compound; space group; functional; formation energy [eV per atom]
Al5CuW2; P-4m2; DFT (r2SCAN); -0.20